First-principles data

## TiSOCl6 [P-1], at 1 GPa
r2SCAN+D3(BJ) results
electron effective mass m*: 2.54 m_e

## C4H9Cl2F3O3PTeSb [P21/c, No. 14]
HISS+SOC results
electron effective mass m*: 1.31 m_e

## CsNa2SbSe4 [I-42m], +0.8% uniaxial strain along [100]
PBEsol+D3(BJ) results
electron effective mass m*: 0.38 m_e

## C28H24N2O4S4 [P-1], at 2 GPa
HLE16 results
electron effective mass m*: 1.99 m_e